DFT results

We ran HISS on a Ge vacancy near the interface of SiO2 on relaxed Si0.25Ge0.75(001) (3.3 Å into the Si0.25Ge0.75 from interface 2, at a site bonded to 3 Ge + 1 Si) (remark: one site in one model; a nearby site is lower; a lower state of another sort isn't counted; the same calculation in HSE06 missed its lab check) and found that its transition level above valence band of Si0.25Ge0.75 (+1/0) is 0.00 eV, its transition level above valence band of Si0.25Ge0.75 (0/-1) is 0.22 eV and its transition level above valence band of Si0.25Ge0.75 (-1/-2) is 0.98 eV. When a vanadium-for-Si substitution adjacent to a vacant Si site in 4H-SiC [#186] (hexagonal and quasi-cubic Si sites, net spin 0 μB at charge +1 and 1 μB at charge 0, metastable configuration at charge +1) is calculated with r2SCAN (remark: the same atoms are lower as another defect; the spin is unsure; may be a broken-symmetry spin state; one charge would lose its carrier to a band; this method missed its lab check), the transition level above valence band (+1/0) is -0.10 eV and the transition level below conduction band (+1/0) is 2.70 eV.